Simulation summary

U2Ta (P6/mmm)
functional: DFT (PBEsol)
density of states within about 0.2 eV of the Fermi level: 1.490 states/eV per atom
mean Fermi velocity: 2.119 10⁵ m/s

Sn3Si (Imm2)
functional: DFT (PBEsol)
density: 5.235 g/cm³
mean distance to the nearest neighbour: 2.617 Å
lattice constant a: 4.416 Å
lattice constant b: 14.45 Å
lattice constant c: 7.637 Å
mean distance from the Sn site to its 4 nearest neighbours: 2.749 Å